Calculated properties

Zr₃Ti₃Ge₂Si in P6̄2m by DFT-LDA => volume 17.0 Å³/atom
Tl₂PdCl₃Br in Amm2, -1.6% strain applied along the [001] axis by r2SCAN meta-GGA => static dielectric constant 11.7
ordered CdS₀.₇₅Se₀.₁₂₅Te₀.₁₂₅ in R3m, +2% axial strain along [0001] at fixed cross-section by r2SCAN meta-GGA => energy relative to the unstrained cell 2.945 meV/atom, uniaxial stress, positive in tension 1.747 GPa
B₅N₂P₂As in I4̄m2, -3% axial strain along [001] at fixed cross-section by MACE-MPA-0 (machine-learned potential) => energy relative to the unstrained cell 8.294 meV/atom, uniaxial stress, positive in tension -9.409 GPa
Ga3In2As4Sb in Cm by HSE03 => volume 26.3 Å³/atom
BaPdInSn in R3m by PET-OMat-S (machine-learned potential) => volume 30.1 Å³/atom
PtCu3 in Cmmm, on the lattice of PtPd3 by HSE06 hybrid DFT => calculated band gap 0.00 eV [expt.: unstrained PtCu3 (disordered fcc (A1), Fm-3m): band gap = 0 eV (metallic, no gap)]
Au2Pt in Immm by HISS => density of states within about 0.2 eV of the Fermi level 0.264 states/eV per atom, mean Fermi velocity 11.56 10⁵ m/s